Computed values

WC run on body-centered cubic Sr finished: calculated energy gap = 0.00 eV [lab value: Sr (fcc, Fm-3m): band gap = 0 eV (a metal, no gap)]
evGW@r²SCAN run on ordered YSc1.5Ga0.5N3 (Pm) finished: calculated energy gap = 1.23 eV
AK13 run on CuAlSiTe4 (I-4), (001)-plane biaxial strain: -3%, cell clamped out of plane finished: calculated energy gap = 1.47 eV
optB88-vdW run on AuSi (P63/mmc) finished: calculated energy gap = 0.00 eV